DFT results

Q: What does PBEsol+DMFT give for MgCoNiIn in F-43m?
A: The largest lasting moment of a d shell in the paramagnet is 0.428 μB, the largest instantaneous moment of a d shell is 1.395 μB and the mass enhancement of the quasiparticles is 1.694.